ordered Sc0.2In0.8N [Pnnm]; r²SCAN; heat of formation: -0.44 eV atom⁻¹
lithium copper indium telluride (LiCuIn2Te4) [I-4]; DD-r2SCANH with spin-orbit coupling; DD-r2SCANH minimum direct gap minus fundamental gap: 0.00 eV
Ti-Mo-Fe compound Ti2MoFe6 [P63/mmc], double counting: fixed, bands: pbesol, kelvin: 600; PBEsol+DMFT at 600 K with a fixed double counting, paramagnetic; calculated paramagnetic-phase band gap from dynamical mean-field theory: 0.0 eV; DMFT mass enhancement: 2.02; γ_DMFT per f.u.: 83.8 mJ/(mol K²); largest long-time local moment (z component, paramagnetic DMFT): 0.87 μB; maximum instantaneous local moment along a single axis (DMFT): 2.00 μB
iron vanadium sulfide (FeVS2) [C2/c]; HSE06; calculated smallest valence-to-conduction band separation at the same k-point: 1.90 eV
Mn-Ag-Al compound Mn2AgAl [Fm-3m]; r²SCAN; V/N: 15.9 A^3/atom
Ni-Cu compound Ni2Cu [P-3m1], double counting: fixed, kelvin: 600; PBEsol+DMFT at 600 K with a fixed double counting, paramagnetic; calculated paramagnetic-phase band gap from dynamical mean-field theory: 0.0 eV; DMFT mass enhancement: 1.90; γ_DMFT per f.u.: 36.1 mJ/(mol K²); largest long-time local moment (z component, paramagnetic DMFT): 0.30 μB; maximum instantaneous local moment along a single axis (DMFT): 1.02 μB
VAs [Cmcm]; r²SCAN; compression modulus: 108 GPa
BaSiO3 [P212121]; r²SCAN; D_calc: 4.41 g/cm^3; formation energy ΔEcp relative to the most competing phases: 15 meV per atom; energy of cohesion: 6.27 eV atom⁻¹; vs experiment: density = 4.399 g/cm³ (orthorhombic, 298 K)
U3N5 [C2/c]; r²SCAN (remark: the magnetic order is undecided); maximum local magnetic moment: 0.99 μB; μ_0M_s: 0.30 T; energy gain of the FM state over the most stable alternative spin configuration: 9 meV per magnetic atom
MgCN2 [R-3m]; G0W0@r2SCAN; lowest direct r2SCAN+G0W0 bandgap: 7.17 eV; direct QP gap minus fundamental QP gap (G_0W_0 from r2SCAN): 0.41 eV
palladium aluminum oxide (Pd2Al3O7) [P3]; r²SCAN; V/N: 9.7 A^3/atom
Bi2FeO5 [P1]; r2SCAN+U+rVV10; maximum local magnetic moment: 3.95 μB; μ_0M_s: 0.00 T; energy gain of the FM state over the most stable alternative spin configuration: -119 meV per magnetic atom
ordered SnTe0.25S0.75 [Pm-3m], (211)-oriented surface; r2SCAN+rVV10; electron work function: 4.26 eV
Re2Ta2Ba3K2O13 [Cmcm]; HSE06; calculated smallest valence-to-conduction band separation at the same k-point: 1.46 eV
CaTi(BO3)2 [R-3]; r²SCAN; total magnetic moment per atom: 0.00 Bohr magnetons per atom
Cr-Cu-Ga compound Cr2Cu5Ga3 [C2/m]; r²SCAN; D_calc: 8.23 g/cm^3; formation energy ΔEcp relative to the most competing phases: 42 meV per atom; energy of cohesion: 3.56 eV atom⁻¹; DOS at the Fermi level: 0.29 per eV per atom
BiAsS3 [Pnma]; r2SCAN+rVV10; V/N: 23.6 A^3/atom
strontium titanium oxide (SrTiO) [P4/nmm]; r²SCAN; heat of formation: -1.81 eV atom⁻¹
Mo-Co-Sn compound Mo2CoSn [Pnma]; r²SCAN; maximum local magnetic moment: 1.31 μB; μ_0M_s: 0.00 T; magnitude of the spin polarization at the Fermi level: 0.00 %
cubic BN; the RPA on the bulk modulus (on r2SCAN's orbitals); RPA bulk modulus: 392 GPa; vs experiment: bulk modulus = 382 GPa (zincblende, angle-dispersive XRD)
VP2O7 [Pbca]; r2SCAN+U; heat of formation: -2.43 eV atom⁻¹
copper mercury fluoride (CuHgF7) [P-1]; r²SCAN; shear modulus G: 11 GPa; E-modulus: 28 GPa
YCu3Ge2 [Cmcm]; r²SCAN; heat of formation: -0.42 eV atom⁻¹
Li4Si3B4F28 [I-43m]; r²SCAN; V/N: 13.8 A^3/atom
lanthanum nickel selenide (La2Ni2Se5) [Pnma]; r2SCAN+rVV10; calculated smallest valence-to-conduction band separation at the same k-point: 0.31 eV
Cs-In compound Cs2In3 [I4/mmm]; r2SCAN+rVV10; compression modulus: 20 GPa
Zn2TiTe4 [Cm]; r2SCAN+rVV10; calculated band gap: 0.00 eV
cadmium tin arsenide (CdSnAs2) [R-3m], (10-11)-oriented surface; r2SCAN+rVV10; E_surf: 0.67 J/m2
rubidium calcium vanadium oxide (RbCaVO4) [P21/m]; r²SCAN; V/N: 17.5 A^3/atom
barium cobalt sulfide (Ba4CoS5) [P4/nmm]; r²SCAN; heat of formation: -2.02 eV atom⁻¹
Fe2NiPb2Ba2O8 [I4/mmm]; r2SCAN+U+rVV10; compression modulus: 59 GPa
copper zinc gallium telluride (CuZn2GaTe4) [I-42m]; r2SCAN+rVV10; heat of formation: -0.42 eV atom⁻¹